{"formula": "titanium iron silicide TiFeSi2", "sg": "Fm-3m, #225", "xc": "DFT (PBEsol)", "electronic density of states near the Fermi level (within about 0.2 eV) [states/eV per atom]": 0.974, "⟨vF⟩ [10⁵ m/s]": 2.523, "spin polarization P close to the Fermi level [%]": 56.24, "highest spin moment of any atom [Bohr magnetons]": 0.928}
{"formula": "Na2CdGeS4", "sg": "Pmn2_1, #31", "xc": "r2SCAN meta-GGA", "ΔHf [eV/atom]": -0.9}
{"formula": "ScB3N4", "sg": "Amm2", "case": "Ima2 order", "xc": "RPA@r2SCAN", "ΔHf [eV/atom]": -0.9}
{"formula": "MnRh2Ga", "sg": "Fm-3m", "xc": "OFR2", "atomic volume [A^3/atom]": 13}
{"formula": "GaAlSTeSe", "sg": "P1", "case": "-1.5% biaxial strain in the (100) plane, other dimensions held", "xc": "B3PW91", "photon energy at which the absorption coefficient reaches 10 μm⁻¹ [eV]": 3.710, "reflectivity R(λ = 589 nm) [%]": 19.87, "refractive index at a wavelength of 589 nm": 2.608, "imaginary part of the refractive index at 589 nm": 0.000, "refractive index at a wavelength of 193 nm": 2.813, "imaginary part of the refractive index at 193 nm": 2.122}
{"formula": "YAl3B2N6", "sg": "P3m1, #156", "case": "10 GPa", "xc": "r2SCAN meta-GGA", "atomic volume [A^3/atom]": 10}
{"formula": "Ni9GeSb2", "sg": "P4/mmm, #123", "xc": "PET-OMat-S (machine-learned potential)", "lowest ω_opt(Γ) (< 0 if imaginary) [cm^-1]": 82.34}
{"formula": "C6H4BBrO2", "sg": "C2/c, #15", "case": "under biaxial strain of -0.75% in the (001) plane", "xc": "r2SCAN meta-GGA", "calculated energy band gap [eV]": 4.0}
{"formula": "ScIn3C3", "sg": "P63/mmc", "case": "on the lattice of ScGa3C3", "xc": "SCAN+rVV10", "calculated energy band gap [eV]": 0.8}
{"formula": "TiSb (titanium monoantimonide)", "sg": "P2_13, #198", "xc": "PET-OMat-S (machine-learned potential)", "Hill shear modulus [GPa]": 53.75, "Hill-averaged Young's modulus [GPa]": 138.2, "second-order elastic constant C11 [GPa]": 197.3, "second-order elastic constant C12 [GPa]": 62.36, "second-order elastic constant C44 [GPa]": 46.15, "Poisson's ratio (Hill)": 0.285}
{"formula": "alpha-oxygen (O)", "case": "uniaxially strained by +1% along [010]", "xc": "PBEsol+SOC", "highest spin moment of any atom [Bohr magnetons]": 0.806, "largest absolute orbital contribution to an atom's magnetic moment [Bohr magnetons]": 0.001}
{"formula": "C22H12Se4", "sg": "P-1, #2", "case": "fixed C22H12S4 cell", "xc": "SG4", "calculated direct band gap [eV]": 1.482}